First-principles data

At the GGA-PBEsol level, a neutral Ni antisite on the Zn site in Zn3Ni2Zr (P6/mmm, no. 191) (supercell of 36 atoms) shows a density of states within about 0.4 eV of the Fermi level of 0.618 states/eV per atom. According to GGA-PBEsol, a neutral missing Sn atom in Sn2In3RhLa3 (P31m, no. 157) (27-atom host supercell, chemical potentials taken from the elemental phases) has a formation energy of 1.92 eV. According to HSE, the (10-10) facet of MnBaP2Se8 (P-3, no. 147) (10.5 Å thick) has an electron affinity of 5.60 eV. According to GGA-PBEsol, the (1 1 0) facet of Ga2Zn2Au5 (C2/m, no. 12) (7.8 Å thick) has a work function of 4.79 eV. At the DFT-LDA level, Fe2UCSi (Cmcm, no. 63) shows a density of states within about 0.2 eV of the Fermi level of 1.365 states/eV per atom, a spin polarisation near the Fermi level of 9.58 % and a largest spin moment on one atom of 0.388 μB. According to SOGGA, CaMg5La4 (P4/mmm) has a density of states within about 0.2 eV of the Fermi level of 1.012 states/eV per atom. At the GGA-PBEsol level, Ag2SiSSe2 (Cmc21, no. 36) shows an electron effective mass of 0.14 electron masses. At the HSE level, the (1 0 0) facet of FeVTa6 (I4/mmm, no. 139) (4.5 Å thick) shows a work function of 4.64 eV.